compound; case; functional; remark; E_c (intrinsic, max. path slope, forward) [MV/cm]; homogeneous-switching coercive field from the path's steepest slope, backward [MV/cm]
polar orthorhombic (Pca21) Hf0.5Zr0.5O2; (101) film at -1% biaxial strain, one quasi-random Hf16Zr16O64 cell, uniform polarization reversal with oxygen crossing the cation planes, through Pbcm; r2SCAN+rVV10; "this method missed its lab check; real films switch at far lower fields"; 15.0; 15.0